Computed values

At the r²SCAN+rVV10//rev-vdW-DF2 level, the reaction SiH3N(CH3)2* → N(CH3)2* + SiH3* on Ni/Si-terminated NiSi(111) precovered with 1.9 dmap per nm² (1.54 nm² cell, dmap: 1-dimethylamino-2-propoxide) (remark: the same calculation in rev-vdW-DF2 missed its lab check on clean surfaces' barriers; an adsorbed state may be short-lived; the layer has a lower arrangement that the search missed) shows an activation barrier from the adsorbed reactant of 0.36 eV.
At the r²SCAN ΔSCF on r²SCAN+rVV10 geometries level, an O atom (in C6H13O3V; bonded to C and V) of the adsorbed product of the step O-VO(OiPr)2* + H → O-VO(OiPr)(OCMe2)* + H2 (earlier: VO(OiPr)3 binds at O-H and loses OiPr as iPrOH) on α-cristobalite SiO2(101) with 4.9 single silanols per nm² (coverage 0.61 per nm²) (remark: not checked against measurements; the product may have lower forms) shows an initial-state part of the O 1s shift (relative to O bonded to C and V in gaseous VO(OiPr)3) of 1.56 eV.
At the DD-RSH-CAM level, Cl at the Se position in antimonselite (diantimony triselenide) (Wyckoff 4c, CN = 3 (Sb), d$_{avg}$ = 2.76 Å) shows a distance from the Cl atom to its nearest neighbour, Sb (charge +1) of 2.74 Å, a displacement of the Cl atom from the lattice site (charge +1) of 0.17 Å, a distance from the Cl atom to its nearest neighbour, Sb (charge -1) of 2.64 Å and a displacement of the Cl atom from the lattice site (charge -1) of 0.15 Å.
According to r²SCAN+rVV10, a free-standing (011) film of 8 cation layers cut from monoclinic (P21/c) Hf0.5Zr0.5O2 (Hf and Zr in alternate planes, with 1 HF taken up on each face per 38 Å² cell) (remark: not checked against measurements; sensitive to the arrangement of H) has a mean cation Bader charge in cation layer 1 (counted from the face with the higher vacuum level) of 2.66 e, a mean cation Bader charge in cation layer 2 (counted from the face with the higher vacuum level) of 2.66 e, a mean cation Bader charge in cation layer 3 (counted from the face with the higher vacuum level) of 2.66 e, a mean cation Bader charge in cation layer 4 (counted from the face with the higher vacuum level) of 2.66 e, a mean cation Bader charge in cation layer 5 (counted from the face with the higher vacuum level) of 2.66 e and a mean cation Bader charge in cation layer 6 (counted from the face with the higher vacuum level) of 2.66 e.
According to r²SCAN+rVV10, monoclinic HfO$_{2}$, space group P21/c, with Mg on 6.25% and Nb on 12.5% of cation sites (fully relaxed, single Hf$_{26}$Nb$_{4}$Mg$_{2}$O$_{64}$ SQS) (remark: not checked against measurements) has an energy relative to the polar Pca21 phase of -57.7 meV per formula unit.
At the HSE06 hybrid DFT level, a V_O–F complex near the m-HfO$_{2}$(001)/a-SiO$_{2}$ interface (d = 2.5 Å from interface 1 into m-HfO$_{2}$) (remark: one site in one model; shallow levels aren't counted) shows a stable charge across the gap of monoclinic HfO2 of 1 e.
At the HSE06 hybrid DFT level, a La–S defect pair (La$_{Hf}$–S$_{O}$) in m-hafnium(IV) oxide (0 charge state, spin-1/2, at the O site with 3 Hf neighbors at an average distance of 2.08 Å, near-C1 symmetry) (remark: this charge is never the stable one) shows a net spin on all the Hf atoms of 0.00 electrons, a net spin on all the La atoms of 0.03 electrons, a net spin on all the O atoms of 0.42 electrons and a net spin on all the S atoms of 0.55 electrons.
At the HSE06 on r²SCAN geometries level, anatase TiO$_{2}$ (I41/amd) containing 1.8×10²¹ cm⁻³ substitutional F on O sites (3.12% site fraction) (neutral dopants on a regular lattice, r2SCAN cell of the dopant-free crystal, SOC off) (remark: this method missed its lab check) shows a Fermi level above the valence band edge of 4.130 eV, an optical effective mass of the electrons of 0.988 m_e and a unscreened plasma energy of 1.60 eV.
According to HSE06 hybrid DFT, a Na–Ti defect pair (Na$_{Mg}$–Ti$_{Mg}$) in rocksalt magnesium monoxide (charge -1, spin 1, about C2v symmetry, nucleus: O with 5 Mg at 2.07 to 2.13 Å and 1 Ti at 2.17 Å, 2.17 Å from the atom with the most spin, mean of 2 alike) has an isotropic ¹⁷O hyperfine coupling a of 1.25 MHz, an axial ¹⁷O hyperfine coupling b (A∥ = a + 2b) of -1.75 MHz, a net spin on the atom (in its Voronoi cell) of 0.031 electrons and a net p spin on the atom (in its PAW sphere) of 0.004 electrons.
At the rev-vdW-DF2 level, an ordered monolayer of the alcohol C8H18O (R-OH → RO* + ½ H2, R = octyl) on bare Ta(110) (4.35 molecules per nm², 1 per cell) shows a number of gauche bonds in the tails of 0 per cell, a mean number of bonds to the surface of 3 per molecule and a mean bond length from the molecule's O to the surface's Ta of 2.22 Å.
According to r²SCAN on HSE06 geometries, a Si–Si defect pair (Si$_{N}$–Si$_{N}$) in β-trisilicon tetranitride (P6$_{3}$/m, hexagonal) (charge -1, spin 1/2, on the N site with 3 Si at a mean 1.73 Å and the N site with 3 Si at a mean 1.73 Å, about C1 symmetry, nucleus: Si with 4 Si at 2.17 to 2.25 Å, part of the defect, 3.31 Å from the atom with the most spin) (remark: this charge is never the stable one; the isotropic part lacks core polarization) has an isotropic ²⁹Si hyperfine coupling a of 4.05 MHz and an axial ²⁹Si hyperfine coupling b (A∥ = a + 2b) of -0.34 MHz.
According to rev-vdW-DF2, a PtSSe (Se-Pt-S from the bottom) on HfS$_{2}$ bilayer as its top layer slides from the AbC AbC into the AbC BcA stacking (stacking order: bottom → top, anions: uppercase, in-plane lattices: strained to match) (remark: not checked against measurements; sensitive to the choice of valence shells) has an interlayer binding energy (in AbC AbC stacking) of 19.29 meV/Å², a sliding barrier (out of AbC AbC stacking) of 25.25 meV per unit cell, a sliding barrier per area (out of AbC AbC stacking) of 2.222 meV/Å², a sliding barrier (out of AbC BcA stacking) of 7.63 meV per unit cell and a peak interlayer shear stress (out of AbC AbC stacking) of 479 MPa.